Calculated properties

| Formula | Case | Method | Remark | Desorption energy of the etch product [eV] |
|---|---|---|---|---|
| F-covered monoclinic ZrO₂(1̄11), 18.0 F atoms/nm² | reaction ZrI2* + 2 F* → Zr vacancy + ZrF2I2(g) at a top Zr atom (originally bonded to 6 F; already out on the surface, 6.4 Å from its lattice site), after surface restructuring, in a cell of 1.33 nm² | HSE06-D3(BJ)//r2SCAN+rVV10 | not checked against measurements; a state may be metastable; the surface has many rebuilt forms, and lower ones may exist; the surface is metastable, as it has a lower form | 2.53 |
| β-ZrF4(100) with one added ZrF4 unit | reaction Zr(HCOO)4* → Zr(HCOO)4(g) at the added Zr atom (originally bonded to 6 F), 1.54 nm² cell | rev-vdW-DF2//r2SCAN+rVV10 | not checked against measurements | 2.93 |